With PBE, we obtain for a neutral N interstitial in L12 PdAu3 in Pm-3m (32-atom cell, Au-rich) an E_form of 3.5 eV.

Calculations on a neutral vacancy on the Si sublattice (V_Si) (next to 3 W and 6 Zr) in ZrWSi (zirconium tungsten silicide) in P31m, no. 157 (27-atom host supercell, chemical potentials taken from the elemental phases) with PBEsol yield an E_form of 3.9 eV.

With LDA, we obtain for a neutral vacancy on the Cu sublattice (V_Cu) in Mg-Cu-Zn compound Mg2Cu3Zn in R-3m, no. 166 (24-atom host supercell, chemical potentials taken from the elemental phases) (remark: doubtful: it includes the strain energy of another functional's geometry) an E_form of 1.6 eV.

With PET-MAD-S 1.6 (machine-learned potential), we obtain for the neutral H interstitial (H_i) in Nb5Si3 (niobium silicide) in P6_3/mcm, no. 193 (supercell size: 32 atoms, chemical potential limit: Si-rich) an E_form of -0.5 eV.

With r2SCAN+rVV10, we obtain for a neutral vacancy on the O sublattice (V_O) (site 2 of 4) in YScSi2O7 in C2, no. 5 (33-atom host supercell, chemical potentials taken from the elemental phases) (remark: doubtful: it includes the strain energy of another functional's geometry) an E_form of 6.5 eV.

Calculations on a neutral vacancy on the W sublattice (V_W) in TaW2N3 (tantalum tungsten nitride) in P-6m2, no. 187 (24-atom host supercell, chemical potentials taken from the elemental phases) with PBE yield an E_form of -2.1 eV.

With AM05, we obtain for a neutral Al interstitial in GaAlN2 in P3m1 (36-atom cell, from the pure elements) (remark: doubtful: it includes the strain energy of another functional's geometry) an E_form of 7.7 eV.

With SevenNet-l3i5 (machine-learned potential), we obtain for a neutral O interstitial (O_i) in ilmenite-type LiTaO3 (40-atom host supercell, chemical potentials taken from the elemental phases) an E_form of 1.6 eV.